{"formula": "Ga1 In1 O4 Zn1", "sg": "R3m, No. 160", "case": "substitutional As impurity at the Zn site (As_Zn), ordered structure, charge state +3, phonon-carrier scattering neglected, directionally averaged", "xc": "HSE06 (partly with r2SCAN force constants) + T-matrix and Boltzmann transport", "remark": "the same calculation in r2SCAN missed its lab check on dopants that give free carriers; the defect's scattering is probably a little low; the real, disordered material conducts heat much less well", "critical defect concentration for a 10% drop in κ_L at 300 K [cm⁻³]": 1.5e+19, "critical defect concentration for a 50% drop in κ_L at 300 K [cm⁻³]": 3.2e+20}
{"formula": "zinc-blende SiC", "case": "substitutional Be impurity at the Si site (Be_Si), q = -1, S = 1/2, no scattering by free electrons or holes", "xc": "HSE06 (partly with r2SCAN force constants) + T-matrix and Boltzmann transport", "remark": "the same calculation in r2SCAN missed its lab check on dopants that give free carriers; the defect's scattering is probably a little low; leaves out scattering by the defect's spin or reorientation; may not be converged in the phonon mesh; from a small supercell, whose images affect the defect strongly", "critical defect concentration for a 10% drop in κ_L at 300 K [cm⁻³]": 9.4e+18, "critical defect concentration for a 50% drop in κ_L at 300 K [cm⁻³]": 1.4e+20}
{"formula": "monoclinic Ga₂O₃", "case": "oxygen monovacancy (V_O), fourfold-coordinated O site, +2 charge state, free-carrier scattering neglected, directionally averaged", "xc": "PBEsol (partly with r2SCAN force constants) + T-matrix and Boltzmann transport", "remark": "the same calculation in r2SCAN missed its lab check on dopants that give free carriers; the defect's scattering is probably a little low; a lower structure may have been missed; this charge state may not be the stable one", "critical defect concentration for a 10% drop in κ_L at 300 K [cm⁻³]": 4.6e+19, "critical defect concentration for a 50% drop in κ_L at 300 K [cm⁻³]": 7.5e+20}
{"formula": "diamond cubic Si", "sg": "Fd3̄m, No. 227", "case": "substitutional Tl (Tl_Si), -1 charge state, excluding phonon scattering by free carriers", "xc": "PBEsol (partly with r2SCAN force constants) + T-matrix and Boltzmann transport", "remark": "the same calculation in r2SCAN missed its lab check on dopants that give free carriers", "critical defect concentration for a 10% drop in κ_L at 300 K [cm⁻³]": 1.3e+18, "critical defect concentration for a 50% drop in κ_L at 300 K [cm⁻³]": 5e+19}
{"formula": "w-AlN", "case": "substitutional P impurity at the Al site (P_Al), direction-averaged value for charge-neutral defects", "xc": "r2SCAN + T-matrix and Boltzmann transport", "remark": "this method missed its lab check", "critical defect concentration for a 10% drop in κ_L at 300 K [cm⁻³]": 3.5e+18, "critical defect concentration for a 50% drop in κ_L at 300 K [cm⁻³]": 5.9e+19}
{"formula": "rutile GeO₂", "case": "substitutional S impurity at the O site (S_O), direction-averaged value for charge-neutral defects", "xc": "PBEsol (partly with r2SCAN force constants) + T-matrix and Boltzmann transport", "remark": "the same calculation in r2SCAN missed its lab check", "critical defect concentration for a 10% drop in κ_L at 300 K [cm⁻³]": 4.1e+19, "critical defect concentration for a 50% drop in κ_L at 300 K [cm⁻³]": 6.5e+20}
{"formula": "β-Si₃N₄", "case": "substitutional C impurity at the Si site (C_Si), direction-averaged value for charge-neutral defects", "xc": "HSE06 (partly with r2SCAN force constants) + T-matrix and Boltzmann transport", "remark": "the same calculation in r2SCAN missed its lab check; this method makes the pure crystal's conductivity far too high; a defect's relative effect may be much too large", "critical defect concentration for a 10% drop in κ_L at 300 K [cm⁻³]": 3.1e+19, "critical defect concentration for a 50% drop in κ_L at 300 K [cm⁻³]": 5e+20}
{"formula": "hexagonal GaN", "case": "substitutional Ca impurity at the Ga site (Ca_Ga), defects of charge -1, no scattering by free electrons or holes, mean over crystal directions", "xc": "r2SCAN + T-matrix and Boltzmann transport", "remark": "this method missed its lab check on dopants that give free carriers; the defect's scattering is probably a little low", "critical defect concentration for a 10% drop in κ_L at 300 K [cm⁻³]": 1e+19, "critical defect concentration for a 50% drop in κ_L at 300 K [cm⁻³]": 1.3e+20}
{"formula": "Al1 Sb1", "sg": "F4̄3m, No. 216", "case": "H in an interstitial position (Hᵢ), -1 charge state, excluding phonon scattering by free carriers", "xc": "r2SCAN + T-matrix and Boltzmann transport", "remark": "this method missed its lab check on dopants that give free carriers; the defect's scattering is probably a little low", "critical defect concentration for a 10% drop in κ_L at 300 K [cm⁻³]": 4.7e+18, "critical defect concentration for a 50% drop in κ_L at 300 K [cm⁻³]": 6.8e+19}
{"formula": "diamond-cubic Ge", "case": "substitutional Cu (Cu_Ge), -3 charge state, excluding phonon scattering by free carriers", "xc": "HSE06 (partly with r2SCAN force constants) + T-matrix and Boltzmann transport", "remark": "the same calculation in r2SCAN missed its lab check on dopants that give free carriers; from a small supercell, whose images affect the defect strongly", "critical defect concentration for a 10% drop in κ_L at 300 K [cm⁻³]": 1.1e+19, "critical defect concentration for a 50% drop in κ_L at 300 K [cm⁻³]": 2e+20}
{"formula": "zinc-blende InP", "case": "B in an interstitial position (Bᵢ), +1 charge state, excluding phonon scattering by free carriers", "xc": "PBEsol (partly with r2SCAN force constants) + T-matrix and Boltzmann transport", "remark": "the same calculation in r2SCAN missed its lab check on dopants that give free carriers; the defect's scattering is probably a little low", "critical defect concentration for a 10% drop in κ_L at 300 K [cm⁻³]": 6.8e+17, "critical defect concentration for a 50% drop in κ_L at 300 K [cm⁻³]": 2.5e+19}
{"formula": "alpha-Al2O3", "sg": "R-3c", "case": "Ni on Al's site, charge -1, 2 unpaired electrons, no free-carrier scattering, averaged over directions", "xc": "HSE06 (partly with r2SCAN force constants) + T-matrix and Boltzmann transport", "remark": "the same calculation in r2SCAN missed its lab check on dopants that give free carriers; the defect's scattering is probably a little low; leaves out scattering by the defect's spin or reorientation", "critical defect concentration for a 10% drop in κ_L at 300 K [cm⁻³]": 6.8e+19}
{"formula": "C", "sg": "Fd-3m", "case": "Mn on C's site, charge +1, 2 unpaired electrons, no free-carrier scattering", "xc": "PBEsol (partly with r2SCAN force constants) + T-matrix and Boltzmann transport", "remark": "the same calculation in r2SCAN missed its lab check on dopants that give free carriers; leaves out scattering by the defect's spin or reorientation; from a small supercell, whose images affect the defect strongly", "critical defect concentration for a 10% drop in κ_L at 300 K [cm⁻³]": 1.6e+18, "critical defect concentration for a 50% drop in κ_L at 300 K [cm⁻³]": 2.3e+19}
{"formula": "cubic BAs", "sg": "F4̄3m, No. 216", "case": "substitutional F impurity at the As site (F_As), charge-neutral defect, F displaced from the lattice site after relaxation", "xc": "r2SCAN + T-matrix and Boltzmann transport", "remark": "this method missed its lab check", "critical defect concentration for a 10% drop in κ_L at 300 K [cm⁻³]": 3e+17, "critical defect concentration for a 50% drop in κ_L at 300 K [cm⁻³]": 3e+18}
{"formula": "zincite (ZnO)", "case": "substitutional Ta impurity at the Zn site (Ta_Zn), defects of charge +3, no scattering by free electrons or holes, mean over crystal directions", "xc": "PBEsol (partly with r2SCAN force constants) + T-matrix and Boltzmann transport", "remark": "the same calculation in r2SCAN missed its lab check on dopants that give free carriers; the defect's scattering is probably a little low", "critical defect concentration for a 10% drop in κ_L at 300 K [cm⁻³]": 4.2e+18, "critical defect concentration for a 50% drop in κ_L at 300 K [cm⁻³]": 6.3e+19}
{"formula": "zinc-blende InAs", "sg": "F4̄3m, No. 216", "case": "substitutional Sn impurity at the As site (Sn_As), -1 charge state, excluding phonon scattering by free carriers", "xc": "r2SCAN + T-matrix and Boltzmann transport", "remark": "this method missed its lab check on dopants that give free carriers; the defect's scattering is probably a little low; the host's gap nearly or wholly closes in this functional", "critical defect concentration for a 10% drop in κ_L at 300 K [cm⁻³]": 1.6e+19, "critical defect concentration for a 50% drop in κ_L at 300 K [cm⁻³]": 4.2e+20}